Computed values

The (1 1 0) surface of RhPt₅ in P4/mmm (7.8 Å film) was studied in r2SCAN+SOC, where its WF equals 5.55 eV. Within GGA-PBEsol, the (11-20) surface of SrZrPI in R3m (6.1 Å film) is found to have a WF of 2.59 eV. A slab cut parallel to the (110) plane of Sr₂PdCuAs₄ (about 8 Å thick (on the ordered crystal's own axes)) was studied in GGA-PBEsol, where its WF equals 3.78 eV. Within GGA-PBEsol, the (110) surface of PtIn5 in I4/mcm (3.5 Å film) is found to have a WF of 4.03 eV.